Simulation summary

C_i at an asymmetric Σ27 GB in bcc Mo ((1 4̄ 1)/(1̄1 4̄ 5), 35.4°), position 21 in the MLIP stability order of 67 sites (most stable = 1), coverage of 0.79 solute atoms per nm² by PBEsol + Landauer transport (remark: the same calculation in r2SCAN missed its lab check on pure metals' clean boundaries) → solute-induced increase in specific grain boundary resistance 0.015 fΩ m², RA product 0.923 fΩ m², R̄ (incident from (1 4̄ 1) grain) 54.1 %, R̄ (incident from (1̄1 4̄ 5) grain) 53.4 %, ballistic Landauer conductance per unit area 0.5825 ×10¹⁵ S/m²